Simulation summary

trigonal La₂O₂Se in P3̄m1, under uniaxial strain of -1% in the [0001] direction by DFT-PBEsol → a 4.062 Å, c-axis lattice parameter 7.026 Å, mass density 6.430 g/cm^3, average distance from each atom to its closest neighbor 2.519 Å, shortest O nearest-neighbour distance 2.376 Å, maximum first-shell bond length around oxygen 2.425 Å; vs lab value: unstrained La2O2Se (hexagonal La2O3 type, P-3m1): a = 4.07, c = 7.124 Å